formula & system & functional & remark & binding energy offset of the zinc 2p3/2 photoemission peak from the substrate's own peak [eV] & initial-state component of the Zn 2p3/2 binding energy shift with respect to the substrate line [eV] & final-state component of the Zn 2p3/2 CLS (referenced to the substrate line) [eV] \\
\hline
unfunctionalized (10$\bar{1}$0) face of ZnO in the wurtzite structure & surface Zn atom (bonded to 3 O, and to S of the adsorbate; 0.1 Å above the adsorbate-free surface's top heavy atom; Zn-O 1.91 to 2.01 Å, Zn-adsorbate S 2.43 Å) beside reacted H2S (split into SH (on Zn) and H (on O)), adsorbate coverage of 0.75 per nm² & r²SCAN ΔSCF on r²SCAN+rVV10 geometries & its lab check passed, but had no case like this; other products may be lower & 0.20 & 0.20 & 0.00 \\